Computed values

| crystal | case | theory | remark | ground-state partial charge on Si from Bader analysis [e] | Si Bader charge (core-hole state, incl. hole charge) [e] |
|---|---|---|---|---|---|
| bare NiSi(010), in the setting Pnma, whose b is the shortest axis | surface Si atom (bonded to 4 Ni and Si, and to Cl of the adsorbate; 0.1 Å below the adsorbate-free surface's top heavy atom) beside intact adsorbed SiCl4, coverage 0.89 per nm² | r2SCAN on r2SCAN+rVV10 geometries | the thin slab distorts; the surface is metastable, as it has a lower form; at best metastable, as a reacted form is lower | 0.58 | -0.18 |
| bare β-Si3N4(0001) | surface Si atom (bonded to 3 N, and to Cl of the adsorbate; 0.3 Å below the adsorbate-free surface's top heavy atom) beside intact adsorbed AlMe2Cl, coverage 0.67 per nm² | r2SCAN on r2SCAN+rVV10 geometries | the surface is metastable, as it has a lower form; at best metastable, as a reacted form is lower | 3.02 | 2.81 |